Calculated properties

[HSE06+D3(BJ)] Te2Se in P63mc, P = 3 GPa: computed band gap = 0.42 eV
[mTASK] Th3P4 in R-3m: electron effective mass = 0.18 electron masses
[TM] hexagonal tungsten monocarbide in P-6m2: computed band gap = 0.00 eV; vs experimental value: band gap = 0 eV (a metal, no gap)
[DFT (PBEsol)] MgScPt in I4mm, on the lattice of MgScNi: lowest optical phonon at the zone centre (negative if imaginary) = 175.2 cm⁻¹
[DFT (PBEsol)] Ti3SrBa2O9 in P3m1: formation energy = -3.23 eV per atom
[rSCAN] ordered In0.25Ga0.75S in Pm (remark: doubtful: it includes the strain energy of another functional's geometry): energy of mixing from InS and GaS in the Pnnm structure = 12.54 meV/atom
[WC] monoclinic digallium trisulfide, (001)-plane biaxial strain: -1.2%: computed band gap = 1.67 eV; vs experimental value: unstrained Ga2S3 (Cc): band gap = 3.2 eV
[HSE06 hybrid DFT] ordered LaOBr0.5I0.5 in P4mm: computed band gap = 4.85 eV